DFT results

Task: estimate the PBEsol result for the band of the Hf-Cl stretch of Cl bonded to Hf (2 modes per cell) at the reacting site after the step O-HfCl3* + H2Se → O-HfCl2(SeH)* + HCl (earlier: HfCl4 binds at O-H and loses Cl as HCl) on hydroxylated α-cristobalite SiO2(101) (single silanols, 4.9 OH/nm²) (simulation cell of 1.6 nm²) (remark: not checked against measurements; the product may have lower forms; less sure, as it couples to atoms that were held).
Answer: infrared intensity (per cell, field normal to the surface) 25 km/mol

Task: estimate the PBEsol result for the band of the scissor of NH2 bonded to Si (the lower in wavenumber of 2 such; one mode per cell) at the reacting site after the step N-H* + N-Hf(NH2)3* → (N)2Hf(NH2)2* + NH3 (earlier: HfCl4 binds at N-H and loses Cl as HCl, then NH3 replaces the grafted group's Cl with NH2, releasing HCl (three times)) on β-Si3N4(0001) surface terminated with 6.0 NH2 and 6.0 NH per nm² (simulation cell of 1.5 nm²) (remark: not checked against measurements; the product may have lower forms).
Answer: infrared intensity (per cell, field normal to the surface) 25 km/mol

Task: estimate the rev-vdW-DF2 result for the band of the antisymmetric deformation of CH3 bonded to Si (2 modes per cell) at the reacting site after the step SiH3CH3(g) → SiH3* + CH3* (at two bonded surface atoms (bare Si and bare Si)) on otherwise hydrogen-covered silicon (110) face (simulation cell of 1.3 nm²) (remark: not checked against measurements; the product may have lower forms).
Answer: infrared intensity (per cell, field normal to the surface) 1.1 km/mol

Q: What does r2SCAN+rVV10 give for the band of the wag of SiH2 bonded to two O (mixed with the antisymmetric Si-O stretch of O bonded to Ga and Si; one mode per cell) at the reacting site after the step O-H* + O-SiH3* → (O)2SiH2* + H2 (earlier: SiH3(NiPr2) binds at O-H and loses NiPr2 as HNiPr2) on amorphous InGaZnO4 slab bearing 6.9 OH per square nanometer of surface (simulation cell of 1.2 nm²) (remark: not checked against measurements; one small patch, and a learned potential made the glass; the product may have lower forms)?
A: The infrared intensity (per cell, field normal to the surface) is 0.8 km/mol.

Task: estimate the r2SCAN+rVV10 result for the band of the antisymmetric Mo-O stretch of O bonded to Mo and Ru (one mode per cell) at the reacting site before the step MoO2Cl* → MoO2* + Cl* (earlier: MoO2Cl2 dissociates at its bond to Cl) on bare Ru(0001) (1.0 nm² cell) (remark: not checked against measurements).
Answer: infrared intensity (per cell, field normal to the surface) 0.0 km/mol

Task: estimate the r2SCAN+rVV10 result for the band of the N-H stretch of weakly hydrogen-bonded NH bonded to three Ga (one mode per cell) at the reacting site before the step N-H* + HfCl4 → N-HfCl3* + HCl on GaN(10-10), with one NH2 on each top Ga and one H on each top N (1.0 nm² cell) (remark: not checked against measurements).
Answer: infrared intensity (per cell, field normal to the surface) 9.4 km/mol

Task: estimate the PBEsol result for the band of the Ga-C stretch of CH3 bonded to Ga and Mo (one mode per cell) at the reacting site after the step GaMe3 → GaMe2* + Me* on bare Mo(110) (1.1 nm² cell) (remark: not checked against measurements; the product may have lower forms).
Answer: infrared intensity (per cell, field normal to the surface) 1.1 km/mol

Task: estimate the PBEsol result for the band of the Hf-F stretch of F bonded to two Hf (mixed with the skeletal bend at Hf bonded to four F and three O; skeletal bend at Hf bonded to three F and four O; the lower in wavenumber of 2 such; 3 modes per cell) on fluorinated monoclinic HfO2(-111), with 18.3 F per nm² (simulation cell of 1.3 nm²) (remark: not checked against measurements; less sure, as it couples to atoms that were held; rough, from few k-points).
Answer: infrared intensity (per cell, summed over both in-plane directions) 140 km/mol

Q: What does PBEsol give for the band of the C-O stretch of O bonded to C and two W (the lower in wavenumber of 2 such; one mode per cell) at the reacting site after the step Mo(CO)6 → Mo(CO)5* + CO* on bare W(110) (1.1 nm² cell) (remark: not checked against measurements; the product may have lower forms)?
A: The infrared intensity (per cell, field normal to the surface) is 0.5 km/mol.

Task: estimate the r2SCAN+rVV10 result for the band of the O-H stretch of hydrogen-bonded OH bonded to three Al (the 3rd highest in wavenumber of 3 such; one mode per cell) at the reacting site after the step O-H* + SiMe3(NMe2) → O-SiMe3* + HNMe2 on hydroxylated alpha-Al2O3 (1-102) carrying 4.1 × 10¹⁴ terminal and 4.1 × 10¹⁴ bridging OH per cm² (simulation cell of 1.2 nm²) (remark: not checked against measurements; the product may have lower forms).
Answer: infrared intensity (per cell, field normal to the surface) 130 km/mol

Q: What does PBEsol give for the band of the S-H stretch of weakly hydrogen-bonded SH bonded to Ge (2 modes per cell) at the reacting site before the step S-H* + MoO2Cl2 → S-MoO2Cl* + HCl on Ge(100)-(2×1), with one SH and one H on each dimer, and every SH on the same side of the row (1.3 nm² cell) (remark: not checked against measurements)?
A: The infrared intensity (per cell, field normal to the surface) is 0.2 km/mol.

Task: estimate the PBEsol result for the band of the rock of CH3 bonded to C (the 3rd highest in wavenumber of 3 such; 4 modes per cell) at the reacting site after the step ZnEt2 → ZnEt* + Et* on bare Ir(111) (1.0 nm² cell) (remark: not checked against measurements; the product may have lower forms).
Answer: infrared intensity (per cell, field normal to the surface) 1.8 km/mol